Calculated properties

clean Co(0001), tetrakis(dimethylamido)hafnium adsorbed on a full inhibitor layer of 3-hexyne (bound by hexyne → C6H9* + ½ H2; 3.4 per nm²), slab cell with a surface area of 1.47 nm² / transition-state theory on rev-vdW-DF2//r2SCAN+rVV10 (remark: not checked against measurements; with estimated vibrations) / log10 of the rate constant of molecular desorption in s⁻¹ (150 °C) 12.6
dissociative electron ionisation of an isolated IrCl(NH₂) molecule giving neutral Ir(NH₂), Cl⁺ and 2 outgoing electrons / ωB97M-V//ωB97X-D3(BJ) (remark: not checked against measurements; a ground state's spin is unsure) / thermochemical threshold energy at 0 K 16.85 eV
zinc-blende SiGe (space group F-43m), vacancy of Ge, an ordered alloy, net spin 0 μB at charge 0 and 1 μB at charge -1 / HSE06 hybrid DFT (remark: the same atoms are lower as another defect; the spin is unsure; such values missed their lab check) / emission width at 0 K (electron capture at charge 0) 0.11 eV / emission width at 0 K (hole capture at charge -1) 0.08 eV
amorphous In-Ga-Zn-O (In:Ga:Zn = 3:1:2), O atom (bonded to 3 In; 3.76 Å from the defect) at interstitial H (charge -1; as a hydroxyl; nearest metals Ga at 2.4 Å, In at 2.6 Å, In at 2.7 Å, Zn at 3.3 Å and In at 3.6 Å) / HSE06 on r2SCAN geometries (remark: such values missed their lab check; a learned potential made the glass; it may ionize in a larger cell; metals trap two of the electrons, and in HSE06 such forms are almost never as stable as charge +1) / quadrupole coupling C_Q of ¹⁷O 6.09 MHz
Os on Ir(111) in pseudomorphic registry, 3 ML film / r2SCAN+rVV10 / work function 5.45 eV / shortest distance from the first layer to substrate Ir 2.70 Å / Bader charge per atom of the first layer 0.07 e / magnitude of the top layer's Hirshfeld spin moment per atom 0.00 μB / top layer's d-band centre relative to the Fermi level -1.75 eV
amorphous InGaZnO<sub>4</sub> generated with a cooling rate of 3 K/ps, In atom (neighbours O at 2.13, 2.14, 2.15, 2.27 and 2.28 Å; H at 1.90 Å; nearest metal Ga at 3.12 Å; 1.9 Å from the defect) at interstitial H (charge -1; as H on metal; nearest metals In at 1.9 Å, Zn at 1.9 Å, Zn at 2.5 Å, In at 3.2 Å and In at 3.3 Å) / r2SCAN meta-GGA (remark: such values missed their lab check, which had only other elements; a learned potential made the glass; usually not the lowest form at this charge; includes a lasting rearrangement of the glass) / quadrupole coupling C_Q of ¹¹⁵In 102 MHz / field-gradient asymmetry η 0.77
first transition state in the aqueous cleavage of the Si-N bond of Si(OH)3-NH2 (a cluster model of silicon nitride) by HF with HCl, 3 further explicit waters, etchant at 1 mol/L, its parts already together, associative path; at this point: Si-F forms and H transfer / B3LYP-D4/C-PCM / Si-N distance (bond to the leaving group) 1.866 Å / magnitude of the imaginary frequency 211 cm-1 / Si-F distance (forming bond) 2.351 Å / angle between the forming bond and the bond to the leaving group 172 degrees
CO adsorbed on Mo(110) with an O precoverage of 10.7 nm⁻², lateral cell area: 1.12 nm² / rev-vdW-DF2 (remark: this method missed its lab check on clean surfaces; the layer has a lower arrangement that the search missed) / adsorption energy (negative if bound) -1.65 eV / change in adsorption energy from the clean surface (positive if weaker) 0.33 eV